the reaction Ni(CH2CHCH2)2* → Ni(CH2CHCH2)(CH2CHCH)* + H* on Si-terminated NiSi2(111) precovered with 15.6 Ni per nm², 1.15 nm² cell / rev-vdW-DF2 (remark: the barrier may be too low, as DFT didn't follow the whole path) / carbon-hydrogen distance in the activated complex (bond being broken): 1.64 Å / modulus of the imaginary harmonic frequency of the transition structure on a rigid slab: 868 cm^-1 / Q_ads^TS (Bader, net): -0.26 e / zero-point energy correction to the forward activation energy: -0.13 eV
Rh(CH2CHCH2)(CO)2* dissociation to Rh(CH2CHCH)(CO)2* and H* on the Al/Rh-terminated RhAl(110) surface at a preadsorbed CH2CHCH2 coverage of 2.0 nm⁻², simulation cell of 1.01 nm² in the surface plane / rev-vdW-DF2 / carbon-hydrogen distance in the activated complex (bond being broken): 1.64 Å / modulus of the imaginary harmonic frequency of the transition structure on a rigid slab: 781 cm^-1 / Q_ads^TS (Bader, net): -1.14 e / zero-point energy correction to the forward activation energy: -0.18 eV